Simulation summary

* transition structure for gas-phase silyl-group transfer between ScCl$_3$ and Si$_2$Cl$_6$ to form Sc(SiCl$_3$)Cl$_2$ and SiCl$_4$, on the singlet potential energy surface: ωB97X-D3(BJ) unsigned imaginary frequency ν$_i$ 99 cm^-1, d(Sc–Cl) of the shorter extra bond linking the two reactants 2.50 angstrom, bond order (Mayer) of the shorter extra scandium–chlorine bond joining the two reactants 0.53, d(Sc–Cl) of the longer extra bond linking the two reactants 2.59 angstrom, MBO(Sc–Cl) for the longer additional inter-reactant bond 0.40, length of the additional Sc-Si bond between the two reactants 3.12 angstrom
* amorphous-phase Nb$_2$O$_5$, one H2O molecule, at one cell's bottleneck, in a ring of 5 Nb and 5 O atoms, centred 1.65 Å from the nearest atom of the undisturbed glass, closest contact H to O 2.17 Å: transition-state theory on r2SCAN+rVV10 (remark: not checked against measurements; a learned potential made the glass; bonds of the glass change; may hold only below about 10^-8 Pa; for the intact gas, which may also react with the glass; one of the path's saddles is unconfirmed, so the barrier may be too low; a lower path may be missing; uncertain by an order of magnitude or more; a real film may be far more permeable) log10 of that cell's dilute-gas permeability in mol/(m s Pa) at 25 °C -23.9
* BiSbTe$_3$ (P2/m, #10), Ru atom occupying a Bi lattice site, ordered alloy: r2SCAN+rVV10 with HSE06 band edges + a hydrogenic model with r2SCAN's band mass (remark: an unsure finite-size correction; spin-orbit coupling matters here, and is left out; less sure for a partly filled d or f shell; this method missed its lab check) (1−/0) level relative to the valence band maximum 0.00 eV, (1−/0) level's depth below the conduction band minimum 0.60 eV
* orthorhombic Hf0.5Zr0.5O2(100) on amorphous Al2O3, Hf atom (bonded to 6 O at 2.07 to 2.32 Å; 2.1 Å from the defect's centre; 1.1 Å into the orthorhombic Hf0.5Zr0.5O2 from the interface) at an O vacancy (charge 0; at the interface) in a stack: HSE06 ΔSCF (remark: atoms' shifts narrowly missed their lab check; one small model of the interface; the alloy is an ordered stand-in; the frozen core made Hf's shifts 21% too large in test molecules) Hf 4f core-level shift relative to the same atom in the defect-free structure -0.99 eV